{"formula": "HfNa2I6", "case": "atomically thin sheet", "xc": "r2SCAN", "valence band maximum below the vacuum level [eV]": 6.85}
{"formula": "pyrochlore mercury pyroantimonate", "xc": "LDA", "calculated energy gap between occupied and unoccupied states [eV]": 0.022}
{"formula": "SnTi2S6", "sg": "No. 162", "xc": "LDA", "N(E) within ~0.4 eV of EF [states/eV per atom]": 0.245}
{"formula": "Ga6Cu8Ni(0001)", "sg": "No. 148", "case": "9.9 Å film", "xc": "HSEsol", "calculated bandgap energy [eV]": 0.00}
{"formula": "ordered Cd0.8Hg0.2O(100)", "sg": "No. 12", "case": "19.3 Å film", "xc": "r2SCAN", "remark": "doubtful", "vacuum work function [eV]": 4.80}
{"formula": "Sr2Ir3Rh", "sg": "R-3m", "case": "Eu substituting for Sr, 1 in 8", "xc": "PET-OMat-S (machine-learned potential)", "substitution energy [eV]": -0.82}
{"formula": "ordered Sn0.5Ge0.5In2Se4", "sg": "No. 160", "case": "neutral V_Se (next to 1 Ge, 2 In and 1 Sn), 28-atom cell, from the pure elements", "xc": "HSE06", "remark": "doubtful: it includes the strain energy of another functional's geometry", "E_f [eV]": 0.96}
{"formula": "Ba3SiCl2(100)", "sg": "No. 71", "case": "9.4 Å film", "xc": "HSE06", "valence band maximum below the vacuum level [eV]": 2.22}
{"formula": "CuPd6Ba2P(10-10)", "sg": "No. 166", "case": "7.8 Å film", "xc": "HSE06", "remark": "doubtful: it includes the strain energy of another functional's geometry", "E_surf [J/m^2]": 0.81}
{"formula": "hexagonal Laves phase Fe2Hf(10-10)", "case": "4.2 Å film", "xc": "r2SCAN", "mean nearest-neighbour distance [Å]": 2.534, "extent of the slab's atomic coordinates along the surface normal [Å]": 2.904, "min. internuclear distance [Å]": 2.387}
{"formula": "MoTi3C3N(11-20)", "sg": "No. 160", "case": "7.6 Å film", "xc": "HSE12s", "vacuum work function [eV]": 3.76}
{"formula": "Pt4SrBa8", "sg": "No. 2", "case": "neutral V_Ba (site 1 of 4), 26-atom cell, from the pure elements", "xc": "optPBE-vdW", "remark": "doubtful: it includes the strain energy of another functional's geometry", "E_f [eV]": 2.41}
{"formula": "Ti3Si5C8", "sg": "No. 8", "case": "Ge_Si (site 5 of 5), 1 in 10", "xc": "WC", "remark": "doubtful: it includes the strain energy of another functional's geometry", "substitution energy [eV]": 1.34}
{"formula": "ordered In0.25Ga0.5Al0.25Se", "sg": "No. 156", "case": "Pb_Al (next to 1 In and 3 Se), 1 in 6", "xc": "r2SCAN+D3(BJ)", "lattice constant a [Å]": 3.841, "unit-cell parameter c [Å]": 32.88, "average distance from the dopant site to its 4 nearest neighbors [Å]": 2.864, "relative change in mean atomic volume [%]": 1.683}
{"formula": "Zr3Hf3CN5", "sg": "No. 25", "case": "neutral V_Hf (site 2 of 3), 24-atom cell", "xc": "HSE06", "N(E) within ~0.4 eV of EF [states/eV per atom]": 0.213}
{"formula": "PbBrI", "sg": "Pnma", "case": "Sr substituting for Pb, 1 in 8", "xc": "r2SCAN", "lattice constant a [Å]": 8.841, "cell parameter along the b axis [Å]": 4.495, "unit-cell parameter c [Å]": 10.76, "average distance from the dopant site to its 8 nearest neighbors [Å]": 3.340, "relative change in mean atomic volume [%]": -0.908}